With PBEsol on HSE06 geometries, we obtain for the O self-interstitial complexed with a Ta-on-Zr substitution (O_{i}–Ta_{Zr}) in monoclinic ZrO2 [P2_1/c, #14] (charge 0, spin 1/2, about C1 symmetry, nucleus: Zr with 7 O at 2.06 to 2.30 Å, 3.12 Å from the atom with the most spin) (remark: this charge is never the stable one; the sign means little, as η is near 1) a ⁹¹Zr nuclear quadrupole coupling constant (NQCC) of 21.9 MHz.